Calculated properties

[r2SCAN meta-GGA] Mn3CoNi2As3 in Imm2: mean atomic volume = 14.5 Å³/atom